Calculated properties

According to PBEsol on r2SCAN+rVV10 geometries, an unsupported (101) nanosheet comprising 6 cationic layers of t-HfO2 (P42/nmc) (hkl for a 3.6 × 3.6 × 5.2 Å cell, adsorbate-free, 2 Hf → In substitution + 1 O vacancy per 45 Å² cell, In in cation layer 1 from the surface) (remark: not checked against measurements; includes the doped film's leaving its phase) has a solution energy (taking up bixbyite In2O3 and giving off monoclinic HfO2) of -0.485 eV per In and a doping-induced change in the vacuum level difference (dopant-side surface minus opposite surface) of 1.85 eV.